Formula; Space group; Functional; Result
ZrZnGa6; Cmmm; DFT-r2SCAN; "field gradient Vzz (Zr) 3.36 ×10²¹ V/m²; field gradient's asymmetry (Zr) 0.53; quadrupole coupling size (Zr) 14.3 MHz; highest NQR line (Zr) 4.08 MHz; field gradient Vzz (Zn) -4.57 ×10²¹ V/m²; field gradient's asymmetry (Zn) 0.39"
TiOF2; C222_1; DFT-r2SCAN; "field gradient Vzz (Ti) -3.83 ×10²¹ V/m²; field gradient's asymmetry (Ti) 0.47; quadrupole coupling size (Ti) 22.9 MHz; highest NQR line (Ti) 4.79 MHz"
Mg2Sr2GeSi; P-6m2; DFT-r2SCAN; "field gradient Vzz (Sr) -0.59 ×10²¹ V/m²; field gradient's asymmetry (Sr) 0.00; quadrupole coupling size (Sr) 4.33 MHz; highest NQR line (Sr) 0.722 MHz; field gradient Vzz (Ge) 2.45 ×10²¹ V/m²; field gradient's asymmetry (Ge) 0.00"
Cs2NaRuCl6; P-3m1; r²SCAN+rVV10; "field gradient Vzz (Cs) 4.39 ×10²¹ V/m²; field gradient's asymmetry (Cs) 0.35; quadrupole coupling size (Cs) 0.364 MHz; highest NQR line (Cs) 0.077 MHz; field gradient Vzz (Na) -0.46 ×10²¹ V/m²; field gradient's asymmetry (Na) 0.09"
ZnSc4Se2S; P2/m; DFT-r2SCAN; "field gradient Vzz (Zn) 4.76 ×10²¹ V/m²; field gradient's asymmetry (Zn) 0.29; quadrupole coupling size (Zn) 14.0 MHz; highest NQR line (Zn) 4.15 MHz; field gradient Vzz (S) 0.74 ×10²¹ V/m²; field gradient's asymmetry (S) 0.61"
Ga3Ir4ZrCa2; P-4m2; DFT-r2SCAN; "field gradient Vzz (Ca) 0.11 ×10²¹ V/m²; field gradient's asymmetry (Ca) 0.48; quadrupole coupling size (Ca) 0.104 MHz; highest NQR line (Ca) 0.022 MHz; field gradient Vzz (Zr) 4.88 ×10²¹ V/m²; field gradient's asymmetry (Zr) 0.00"
Y2Sc3Cu2; C2/m; DFT-r2SCAN; "field gradient Vzz (Y) -5.16 ×10²¹ V/m²; field gradient's asymmetry (Y) 0.23; field gradient Vzz (Cu) -4.11 ×10²¹ V/m²; field gradient's asymmetry (Cu) 0.86; quadrupole coupling size (Cu) 21.9 MHz; highest NQR line (Cu) 12.2 MHz"
Sr2Pd5Cu2Bi; P4/mbm; DFT-r2SCAN; "field gradient Vzz (Sr) -3.04 ×10²¹ V/m²; field gradient's asymmetry (Sr) 0.99; quadrupole coupling size (Sr) 22.4 MHz; highest NQR line (Sr) 3.43 MHz; field gradient Vzz (Cu) -6.10 ×10²¹ V/m²; field gradient's asymmetry (Cu) 0.46"
Al8Ga; I4/mmm; DFT-r2SCAN; "field gradient Vzz (Ga) -0.60 ×10²¹ V/m²; field gradient's asymmetry (Ga) 0.00; quadrupole coupling size (Ga) 2.47 MHz; highest NQR line (Ga) 1.24 MHz"
LaAlF6; Fm-3m; DFT-r2SCAN; "field gradient Vzz (La) 0.00 ×10²¹ V/m²; field gradient Vzz (Al) 0.00 ×10²¹ V/m²; field gradient Vzz (F) 7.52 ×10²¹ V/m²; field gradient's asymmetry (F) 0.00"
NaCa2YCl8; P2/m; r²SCAN+rVV10; "field gradient Vzz (Na) -0.57 ×10²¹ V/m²; field gradient's asymmetry (Na) 0.55; quadrupole coupling size (Na) 1.43 MHz; highest NQR line (Na) 0.750 MHz; field gradient Vzz (Ca) -0.80 ×10²¹ V/m²; field gradient's asymmetry (Ca) 0.26"
Rh2ScY; P4/mmm; DFT-r2SCAN; "field gradient Vzz (Y) 1.96 ×10²¹ V/m²; field gradient's asymmetry (Y) 0.00; field gradient Vzz (Sc) -0.84 ×10²¹ V/m²; field gradient's asymmetry (Sc) 0.00; quadrupole coupling size (Sc) 4.47 MHz; highest NQR line (Sc) 0.957 MHz"
In4CuY5; P4/mmm; DFT-r2SCAN; "field gradient Vzz (Cu) 1.73 ×10²¹ V/m²; field gradient's asymmetry (Cu) 0.00; quadrupole coupling size (Cu) 9.18 MHz; highest NQR line (Cu) 4.59 MHz"
NpPbTlCl6; P-31c; r²SCAN+U; "field gradient Vzz (Tl) 1.40 ×10²¹ V/m²; field gradient's asymmetry (Tl) 0.00; field gradient Vzz (Pb) 3.62 ×10²¹ V/m²; field gradient's asymmetry (Pb) 0.00; field gradient Vzz (Cl) -4.80 ×10²¹ V/m²; field gradient's asymmetry (Cl) 0.51"
Y3Mg2Au3Sn; Amm2; DFT-r2SCAN; "field gradient Vzz (Mg) -0.39 ×10²¹ V/m²; field gradient's asymmetry (Mg) 0.68; quadrupole coupling size (Mg) 1.86 MHz; highest NQR line (Mg) 0.517 MHz; field gradient Vzz (Sn) 10.7 ×10²¹ V/m²; field gradient's asymmetry (Sn) 0.35"
Rh6MnCr2; C2/m; DFT-r2SCAN; "field gradient Vzz (Cr) -0.93 ×10²¹ V/m²; field gradient's asymmetry (Cr) 0.01; quadrupole coupling size (Cr) 3.39 MHz; highest NQR line (Cr) 1.69 MHz; field gradient Vzz (Mn) -1.56 ×10²¹ V/m²; field gradient's asymmetry (Mn) 0.10"